Simulation summary

Calculations on Ti₂MoCo in P2/m, monoclinic with PBE yield a mean Co-site bond distance (CN = 14) of 2.834 angstrom.